compound & space group & case & functional & work function φ [eV] \\
\hline
GaHf$_{2}$ & I4/mcm & (101)-oriented surface, 10.4 Å thick layer & PBE & 3.70 \\
Cd$_{3}$Th & - & (0001)-oriented film, approximately 10 Å thick, with Ag on the outermost Cd sites & PBEsol & 3.73 \\